Computed values

formula  symmetry  system  theory  remark  surface energy [J/m2]
CsRbTlSb  Imm2  (010) surface, 12.4 Å film  optB88-vdW  doubtful: it includes the strain energy of another functional's geometry  0.29
Zn₂NiSc₃  P4/mmm, tetragonal  (101) surface plane, 12.3 Å film  PBEsol  -  1.60
Al₅Co₄Mn  P4/mmm, tetragonal  (110) surface plane, 4.0 Å film  optPBE-vdW  doubtful: it includes the strain energy of another functional's geometry  2.17
SrMgPt2Si2  P-3m1  (11-20) surface, 8.5 Å film  r2SCAN+D3(BJ)-ATM+SOC  doubtful: it includes the strain energy of another functional's geometry  1.27